Calculated properties

Compound & Symmetry & Case & Functional & Result \\
\hline
Fe3Pt2Ni & C2/m & - & r²SCAN+rVV10 & magnetic moment 1.75 μB/atom \\
YCu11Zn & P-1 & neutral Cu vacancy (next to 8 Cu and 2 Zn), 26-atom cell & HSE06 hybrid DFT & DOS near E_F (about ±0.4 eV) 0.293 states/eV per atom \\